DFT results

Q: What does DFT (PBEsol) give for Mg3Hg2Se5 (R3m, #160)?
A: The ΔE_f is -0.80 eV per atom.

Q: What does r2SCAN+D3(BJ) give for Sr2CdO3 (Immm, #71)?
A: The mean atomic volume is 15.5 Å^3/atom.